Calculated properties

- Zn2GaMg (C2/m): optB88-vdW (remark: doubtful: it includes the strain energy of another functional's geometry) formation enthalpy -0.03 eV per atom